Calculated properties

Calculations on WNi7 [P-6m2] with DFT-PBEsol yield a reflectance at 589 nm of 64.76 %, a refractive index at 589 nm of 3.975, an extinction coefficient at 589 nm of 4.513, a refractive index at 193 nm of 1.272 and an extinction coefficient at 193 nm of 1.776.

With r2SCAN+rVV10, we obtain for MnTe2 [Cmce, orthorhombic] a reflectance at 589 nm of 45.58 %, a refractive index at 589 nm of 2.638, an extinction coefficient at 589 nm of 2.481, a refractive index at 193 nm of 1.637 and an extinction coefficient at 193 nm of 1.302.

Calculations on Rh3Tl4 [R-3m] with DFT (r2SCAN) yield a reflectance at 589 nm of 50.33 %, a refractive index at 589 nm of 2.956, an extinction coefficient at 589 nm of 2.855, a refractive index at 193 nm of 1.138 and an extinction coefficient at 193 nm of 1.989.

With DFT-PBEsol, we obtain for Lu2Mo2C3 [C2/m, monoclinic] ((001) plane strained biaxially by +0.75%) a reflectance at 589 nm of 49.08 %, a refractive index at 589 nm of 3.362, an extinction coefficient at 589 nm of 2.717, a refractive index at 193 nm of 2.045 and an extinction coefficient at 193 nm of 2.129.

With r2SCAN+rVV10, we obtain for rhombohedral graphite (C) [R-3m, rhombohedral] (+0.5% [11-20] uniaxial strain) a reflectance at 589 nm of 27.34 %, a refractive index at 589 nm of 2.526, an extinction coefficient at 589 nm of 1.214, a refractive index at 193 nm of 0.842 and an extinction coefficient at 193 nm of 0.617. In experiments on unstrained C (diamond), the refractive index is 2.4173 (at 589.3 nm, 293 K, relative to air).

With DFT-PBEsol, we obtain for CaSc2HfO6 [P-6m2, hexagonal] a reflectance at 589 nm of 14.69 %, a refractive index at 589 nm of 2.242, an extinction coefficient at 589 nm of 0.054, a refractive index at 193 nm of 2.405 and an extinction coefficient at 193 nm of 1.409.

Calculations on AgCuSeO4 [I-4] (on the lattice of AgCuSO4) with DFT-PBEsol yield a reflectance at 589 nm of 12.34 %, a refractive index at 589 nm of 1.979, an extinction coefficient at 589 nm of 0.394, a refractive index at 193 nm of 1.666 and an extinction coefficient at 193 nm of 0.975.

With DFT (r2SCAN), we obtain for Hf2VIn [P4/mmm] a reflectance at 589 nm of 48.43 %, a refractive index at 589 nm of 4.112, a refractive index at 193 nm of 1.074 and an extinction coefficient at 193 nm of 2.075.

With DFT-PBEsol, we obtain for Th2NiSnN2As2 [P-4m2] a reflectance at 589 nm of 44.30 %, a refractive index at 589 nm of 4.262, an extinction coefficient at 589 nm of 1.709, a refractive index at 193 nm of 1.270 and an extinction coefficient at 193 nm of 2.458.

With DFT (r2SCAN), we obtain for Ba2RuPbS6 [P4/mmm] a reflectance at 589 nm of 27.15 %, a refractive index at 589 nm of 1.771, an extinction coefficient at 589 nm of 1.430, a refractive index at 193 nm of 1.675 and an extinction coefficient at 193 nm of 1.525.

Calculations on CoV2Si2 [P4/mbm, tetragonal] with DFT-PBEsol yield a reflectance at 589 nm of 55.52 %, a refractive index at 589 nm of 3.861, a refractive index at 193 nm of 2.296 and an extinction coefficient at 193 nm of 1.949.

Calculations on Ba2GeO4 [I4/mmm, tetragonal] with DFT (LDA) yield a reflectance at 589 nm of 15.32 %, a refractive index at 589 nm of 2.287, an extinction coefficient at 589 nm of 0.000, a refractive index at 193 nm of 2.597 and an extinction coefficient at 193 nm of 1.058. Measurements on Ba2GeO4 (orthorhombic, Pnma) find a refractive index of 1.83 (at 589 nm, least principal value).

With DFT-PBEsol, we obtain for IrGe [Pnma, orthorhombic] (at 12 gigapascals) a reflectance at 589 nm of 42.37 %, a refractive index at 589 nm of 4.065, an extinction coefficient at 589 nm of 1.599, a refractive index at 193 nm of 2.659 and an extinction coefficient at 193 nm of 2.503.

Calculations on SbTeSe3 [P21/m] (at 6 GPa) with DFT-PBEsol yield a reflectance at 589 nm of 63.02 %, a refractive index at 589 nm of 4.406, an extinction coefficient at 589 nm of 4.294, a refractive index at 193 nm of 1.114 and an extinction coefficient at 193 nm of 1.896.

With DFT-PBEsol, we obtain for Al5NAs2Sb2 [Cm, monoclinic] (at 2 gigapascals) a reflectance at 589 nm of 32.68 %, a refractive index at 589 nm of 3.627, an extinction coefficient at 589 nm of 0.377, a refractive index at 193 nm of 1.200 and an extinction coefficient at 193 nm of 2.478.

Calculations on Nb3Ta5 [P4/mmm] with r2SCAN-L (remark: doubtful) yield a reflectance at 589 nm of 43.62 % and an extinction coefficient at 589 nm of 2.339.

With DFT (r2SCAN), we obtain for CrB-type NbB ((010) plane strained biaxially by +1%) a reflectance at 589 nm of 53.08 %, a refractive index at 589 nm of 3.162, an extinction coefficient at 589 nm of 3.103, a refractive index at 193 nm of 1.924 and an extinction coefficient at 193 nm of 2.213.

Calculations on MgTe [Fm-3m] (+1% uniaxial strain along [001]) with HSE06+BSE yield a reflectance at 589 nm of 30.06 % and a refractive index at 589 nm of 3.428.

With r2SCAN+D3(BJ), we obtain for ordered Hf0.5Zr0.5Se3 [Pm, monoclinic] (lattice parameters set to HfZrS6 values) a reflectance at 589 nm of 35.59 %, a refractive index at 589 nm of 2.564, an extinction coefficient at 589 nm of 1.794, a refractive index at 193 nm of 1.866 and an extinction coefficient at 193 nm of 2.319.

Calculations on Ta6GaSi [P-6m2] with DFT (LDA) yield a reflectance at 589 nm of 57.27 %, a refractive index at 589 nm of 3.675, an extinction coefficient at 589 nm of 3.542, a refractive index at 193 nm of 1.814 and an extinction coefficient at 193 nm of 2.632.

Calculations on Sc4FePd [P4/mmm, tetragonal] (lattice parameters set to Sc4FeCo values) with DFT-PBEsol yield a reflectance at 589 nm of 48.38 %, a refractive index at 589 nm of 2.590, an extinction coefficient at 589 nm of 2.680, a refractive index at 193 nm of 1.031 and an extinction coefficient at 193 nm of 2.120.

Calculations on TaCoPtAl [F-43m, cubic] with DFT-PBEsol yield a reflectance at 589 nm of 45.45 %, a refractive index at 589 nm of 2.980, an extinction coefficient at 589 nm of 2.451, a refractive index at 193 nm of 1.964 and an extinction coefficient at 193 nm of 2.200.

Calculations on AlB3N3Sb [P-6m2, hexagonal] (lattice parameters set to AlB3N3As values) with rev-vdW-DF2 yield a reflectance at 589 nm of 27.39 %, a refractive index at 589 nm of 3.084, an extinction coefficient at 589 nm of 0.557, a refractive index at 193 nm of 1.869 and an extinction coefficient at 193 nm of 1.920.

With DFT (LDA), we obtain for Ba2CdSeO6 [Fm-3m] a reflectance at 589 nm of 15.03 %, a refractive index at 589 nm of 2.219, an extinction coefficient at 589 nm of 0.290, a refractive index at 193 nm of 2.712 and an extinction coefficient at 193 nm of 1.179.